DFT results

a shorted capacitor of polar (Pca21) ZrO2 (001) between C-ended TaC(111) electrodes, 8 cation planes thick, rock-salt TaC strained to fit the film, abrupt single-domain model, polarization counted from cubic fluorite by r2SCAN+rVV10 (remark: this method missed its lab check; an electrode reconstructed; includes any change in the interface's bonding) => change in the electron barrier on polarization switching (pointing away from the electrode minus toward it) -0.34 eV, effective screening length -0.024 Å
hydroxylated rutile SnO2(110), with 4.7 terminal OH and 4.7 bridging OH per nm², C atom (in C2H6GaO; bonded to 2 H, C and Ga) of the adsorbed product of the step O-GaEt2* + H2O → O-GaEt(OH)* + C2H6 (earlier: GaEt3 binds at O-H and loses Et as C2H6), coverage 0.78 per nm² by HSE06 ΔSCF on r2SCAN+rVV10 geometries (remark: not checked against measurements; the product may have lower forms) => core-level C 1s binding-energy shift (relative to C bonded to 2 H, C and Ga in gaseous GaEt3) -0.19 eV